At the r2SCAN+rVV10 level, Sr2PtGa (R3m) shows a total magnetic moment per atom of 0.00 Bohr magnetons per atom.